| Formula | System | Theory | Remark | Average energy change of the reaction per molecule [eV] | Reaction energy of re-inserting the least stable molecule into the layer [eV] |
|---|---|---|---|---|---|
| amorphous Si₃N₄ with 4.3 NH₂ and 4.3 NH per 100 Å² of surface | full inhibitor layer of CF3C2H4SH (bound by CF3C2H4SH + NH2* → C3H4SF3* + NH3), grafting density 3.4 molecules/nm², 1.16 nm² simulation cell | optB88-vdW//r2SCAN+rVV10 | r2SCAN+rVV10 missed its lab check on layers' densities and losses; one patch of a glass that a learned potential made; the slab has a lower form; this layer may not form | -0.40 | -0.30 |